Simulation summary

r2SCAN predicts that tetragonal Hf₅MnSn₂ (I4/mcm) has a DOS at the Fermi level of 0.59 per eV per atom.

r2SCAN predicts that orthorhombic V₂Ni₃Ga (Cmmm) has a DOS at the Fermi level of 0.62 per eV per atom.

r2SCAN gives tetragonal BaCuAgAs₂ (I4̄m2) a DOS at the Fermi level of 0.32 per eV per atom.

r2SCAN predicts that Mg6RhAu5 (Cmmm) has a DOS at the Fermi level of 0.31 per eV per atom.

r2SCAN gives orthorhombic LaCuGe₃ (Cmmm) a DOS at the Fermi level of 0.30 per eV per atom.

r2SCAN gives hexagonal PdAu₆In (P6̄m2) a DOS at the Fermi level of 0.31 per eV per atom.

r2SCAN gives orthorhombic SrMgAgAl₂ (Imm2) a DOS at the Fermi level of 0.45 per eV per atom.

r2SCAN predicts that tetragonal Sr₅Ag₃ (I4/mcm) has a DOS at the Fermi level of 0.59 per eV per atom.